DFT results

At the r2SCAN+D3(BJ)-ATM+SOC level, Lu substituting for Y in LaYOs4 [F-43m] (1 in 4) shows a substitutional energy of -0.05 eV.
According to vdW-DF3-opt2, an Ag substitutional on Rh in tetragonal V3RhAu [I4mm] (1 in 5) (remark: doubtful: it includes the strain energy of another functional's geometry) has a substitutional energy of 1.15 eV.
According to HSE06, a Nb substitutional on vanadium in hexagonal V2NAs [P6_3/mmc] (1 in 16) has a substitutional energy of 0.15 eV.
According to r2SCAN, V substituting for Zr in SrLa2ZrO6 [R3] (1 in 4) has a substitutional energy of 3.76 eV.
At the HSE06 level, a Zn substitutional on Al (site 2 of 3) in monoclinic InAlN2 [Cm] (1 in 8) shows a substitutional energy of 4.76 eV.
At the r2SCAN level, an Y substitutional on Sr in tetragonal SrMg6Ag2 [P4/mmm] (1 in 4) shows a substitutional energy of 0.18 eV.
According to LDA, a S substitutional on O (site 2 of 2) in orthorhombic NaHgPO4 [Cmcm] (1 in 16) (remark: doubtful: it includes the strain energy of another functional's geometry) has a substitutional energy of 3.07 eV.
According to HSE06, a Pb substitutional on Ba (site 2 of 2) in monoclinic Ba2BiNbO6 [C2/c] (1 in 8) has a substitutional energy of 3.81 eV.
At the HSE06 level, a Si substitutional on In in Zr2InN MAX phase (1 in 8) shows a substitutional energy of 0.32 eV.
According to HSE06, a Se substitutional on Te (4-fold site) in triclinic ZrTiTe3 [P-1] (1 in 18) has a substitutional energy of -0.68 eV.
According to PBEsol, a F substitutional on N in rock-salt InN (1 in 16) has a substitutional energy of -2.24 eV.
At the PET-MAD-S 1.6 (machine-learned potential) level, a Zn substitutional on In in trigonal Hf3Rh2In3 [P31m] (1 in 18) shows a substitutional energy of 0.19 eV.
At the r2SCAN level, a Li substitutional on Zn (site 2 of 4) in orthorhombic BeZn4Se3Te2 [Imm2] (1 in 12) shows a substitutional energy of -0.22 eV.
According to HSE06, a Mg substitutional on Hg in cinnabar-type HgTe (1 in 12) (remark: doubtful: it includes the strain energy of another functional's geometry) has a substitutional energy of -1.33 eV.
According to MACE-MPA-0 (machine-learned potential), Sc substituting for Ca in CaCu2O3 [Pmmn] (1 in 8) has a substitutional energy of -1.68 eV.
At the r2SCAN level, Ta substituting for Cu (site 2 of 2) in Cu2ZnGeTe4 [I-4] (1 in 8) shows a substitutional energy of 2.03 eV.